Computed values

1. Sr2Zn4In3Ge (space group C222), Hg substituting for Zn (site 2 of 3), 1 in 12: PET-OMat-S (machine-learned potential) substitution energy 0.0 eV
2. Bi3Sb3S2Te7 (space group P1), As substituting for Te (site 1 of 7), 1 in 14: HSE06+D3(BJ) (remark: doubtful: it includes the strain energy of another functional's geometry) substitution energy 1.2 eV
3. rubidium silver mercury selenide RbAgHgSe₂ (space group C2/m, No. 12), Ni(Ag) defect, sublattice concentration 1/6: r2SCAN+rVV10 substitution energy 0.5 eV
4. Ge₅Te₆ (space group C2/m, No. 12), In(Ge) defect (site 2 of 3), sublattice concentration 1/15: LDA (remark: doubtful: it includes the strain energy of another functional's geometry) substitution energy -0.5 eV
5. CsCl-type ScCo, Ti(Sc) defect, sublattice concentration 1/16: PET-OMat-S+D3(BJ) (machine-learned potential) substitution energy -0.1 eV
6. calcium zinc nitride Ca₂ZnN₂ (space group I4/mmm, No. 139), Ga(Zn) defect, sublattice concentration 1/5: PBEsol substitution energy 0.2 eV
7. potassium cadmium fluoride KCd₂F₅ (space group Immm, No. 71), S(F) defect (3-fold site), sublattice concentration 1/20: r2SCAN+D4 (remark: doubtful: it includes the strain energy of another functional's geometry) substitution energy 5.0 eV
8. strontium zinc oxide Sr₂ZnO₃ (space group Immm, No. 71), N(O) defect (next to 1 Zn), sublattice concentration 1/15: MACE-MPA-0 (machine-learned potential) substitution energy 4.9 eV
9. potassium zirconium niobium oxide K₃ZrNb₂O₉ (space group P-3m1, No. 164), Sb(Nb) defect, sublattice concentration 1/6: PET-OMAD-S (machine-learned potential) substitution energy 4.7 eV
10. AcFBrI, Cl(F) defect in a sheet, sublattice concentration 1/9: HSE06 (remark: doubtful: it includes the strain energy of another functional's geometry) substitution energy 3.2 eV
11. hafnium zirconium molybdenum nitride HfZrMoN₃ (space group P6₃mc, No. 186), W(Mo) defect, sublattice concentration 1/8: PBEsol substitution energy 0.1 eV
12. intermetallic Hf₂MoPd (space group P4/mmm, No. 123), W(Mo) defect, sublattice concentration 1/8: PBEsol substitution energy 0.4 eV
13. Ag₂GaBSe₄ (space group I-4, No. 82), Hg(Ga) defect, sublattice concentration 1/4: r2SCAN substitution energy 1.9 eV
14. Cr23C6 (space group Fm-3m), Pb substituting for Cr (4-fold site), 1 in 23: SevenNet-0 (machine-learned potential) substitution energy 2.3 eV
15. intermetallic LaCoAl₆ (space group P4/mmm, No. 123), Ga(Al) defect (5-fold site), sublattice concentration 1/24: PET-OMAD-S (machine-learned potential) substitution energy -0.6 eV
16. Sc₅Ge₂Te₂ (space group Cmce, No. 64), Sn(Ge) defect, sublattice concentration 1/8: LDA (remark: doubtful: it includes the strain energy of another functional's geometry) substitution energy 0.6 eV
17. beta-W-type Nb₃In, Ag(In) defect, sublattice concentration 1/8: PBEsol substitution energy 0.8 eV
18. PtPd₂Te₄Se₂ (space group Cm, No. 8), S(Se) defect (next to 3 Pd), sublattice concentration 1/6: HSE06 (remark: doubtful: it includes the strain energy of another functional's geometry) substitution energy 0.3 eV
19. ordered In₀.₃₇₅Al₀.₆₂₅P (space group R3m, No. 160), Ti(Al) defect (site 4 of 5), sublattice concentration 1/20: r2SCAN substitution energy 0.8 eV
20. intermetallic TiRh₃ (space group Pm-3m, No. 221), Ru(Ti) defect, sublattice concentration 1/8: BEEF-vdW substitution energy 2.4 eV
21. ZrNi2Al5 (space group I4/mmm), Ti substituting for Zr, 1 in 5: r2SCAN substitution energy 0.5 eV
22. intermetallic TiNbCo₆ (space group Fm-3m, No. 225), vanadium dopant on a titanium site, sublattice concentration 1/4: r2SCAN-L (remark: doubtful: it includes the strain energy of another functional's geometry) substitution energy 0.4 eV
23. barium titanium oxide Ba₃Ti₄O₉ (space group R-3m, No. 166), Cs(Ba) defect (12-fold site), sublattice concentration 1/6: PBEsol (remark: doubtful) substitution energy 2.1 eV
24. magnesium aluminum titanium oxide MgAl₂TiO₆ (space group R3, No. 146), H(O) defect (site 1 of 2), sublattice concentration 1/24: MACE-MPA-0+D3(BJ) (machine-learned potential) substitution energy 4.6 eV